Calculations on TiNiGe (space group Pnma) (+1% uniaxial strain along [010]) with LDA yield a calculated band gap of 0.00 eV.
Calculations on Ir2CuNiAl4 (space group C222) with PBEsol yield a lowest zone-centre optic mode frequency (negative when imaginary) of 93.54 cm⁻¹.
With AM05, we obtain for CoPt2Al4 (space group R-3m) (+2.4% biaxial strain in the (0001) plane, other dimensions held) a calculated band gap of 0.00 eV.
Calculations on Pd2AgZn (space group P4/mmm) (on the lattice of Au2AgZn) with r2SCAN yield a phonon-limited basal-plane resistivity at 300 K of 3.860 μΩ·cm, a c-axis electron-phonon resistivity at 300 K of 4.084 μΩ·cm, a total EPC strength λ of 0.146 and an average distance an electron travels between collisions at 300 K of 33.83 nm.
Calculations on NaLiSeO4 (space group I-4) with MACE-MPA-0 (machine-learned potential) yield a lowest zone-centre optic mode frequency (negative when imaginary) of 114.6 cm⁻¹.
With PBEsol, we obtain for Rb2CuAuC4 (space group Pmmm) an E_form of 0.33 eV per atom.
Calculations on CdSnP2 (space group I-42d) (on the lattice of ZnSnP2) with r2SCAN yield an avg. NN distance rNN of 2.441 Å and a mean distance d_avg of the 4 nearest atoms from the Cd site of 2.461 Å.
With LDA, we obtain for ZrHf2SSe5 (space group P3m1) (remark: doubtful: it includes the strain energy of another functional's geometry) an E_form of -1.38 eV per atom.
With PET-OMAD-S (machine-learned potential), we obtain for ordered Mo0.375W0.625 (space group I-4m2) an E_form of 0.00 eV per atom.
With HSE06+D3, we obtain for InSiTe3 (space group P-31m) (-2.4% uniaxial strain along [1-100]) a lowest zone-centre optic mode frequency (negative when imaginary) of 34.42 cm⁻¹.
With SevenNet-0 (machine-learned potential), we obtain for HfPt5Al4 (space group P4/mmm) an atomic volume of 15.4 Å³/atom.
With PET-OMat-S (machine-learned potential), we obtain for HgSnSeTe (space group P3m1) (remark: without LO-TO splitting) a highest Γ-point phonon frequency of 156 cm⁻¹.